We ran r2SCAN on monoclinic CrGe (chromium monogermanide) (C2/m, No. 12) and found that its formation energy is 0.01 eV per atom.
When tetragonal MgRe4Si2 (P42/mnm, No. 136) is calculated with PBEsol, the calculated band gap is 0.00 eV.